Calculated properties

Q: What does r2SCAN+rVV10 give for the (111) surface of LuRh3B [Pm-3m]?
A: The surface energy is 2.62 J/m².

Q: What does r²SCAN give for ZnWF₆ [R3̄]?
A: The density is 5.73 g/cm³, the energy above competing phases is 76 meV/atom and the cohesive energy is 4.42 eV/atom.

Task: estimate the r²SCAN result for Y₆F [R3̄] (treated as non-magnetic).
Answer: density 4.60 g/cm³, cohesive energy 4.40 eV/atom and states at Fermi level 1.40 per eV per atom

Task: estimate the G₀W₀@r2SCAN result for Mg₄TeSe₂S [P4̄m2] (atoms: as cut).
Answer: computed band gap by G0W0 3.73 eV

Q: What does r²SCAN give for spinel HgAl₂S₄?
A: The density is 4.63 g/cm³, the energy above competing phases is 19 meV/atom and the cohesive energy is 3.75 eV/atom.
Experiment gives HgAl2S4 (Fd-3m) a density of 4.68 g/cm³ (spinel, metastable high-pressure phase, X-ray density).

Task: estimate the r²SCAN result for a neutral Sr vacancy defect in SrAuCd [Pnma] (Sr-rich).
Answer: formation energy 2.43 eV

Task: estimate the r²SCAN result for Cu₄Zn [I4/m].
Answer: formation energy -0.06 eV per atom

Q: What does r²SCAN give for Mn3Co4Sn [I4/mmm]?
A: The density is 8.75 g/cm³, the energy above competing phases is 49 meV/atom, the cohesive energy is 4.09 eV/atom and the states at Fermi level is 0.72 per eV per atom.